Computed values

Compound & Case & Theory & Remark & Stable charge across the gap of In0.5Ga0.5As [e] \\
\hline
V_O–F complex near the interface of Al₂O₃ with As-terminated In₀.₅Ga₀.₅As(001) & 5.2 Å into the amorphous Al2O3 from interface 1, the upper As-terminated (001) face of In0.5Ga0.5As against Al2O3 & DFT-HSE06 & one site in one model; shallow levels aren't counted & 1 \\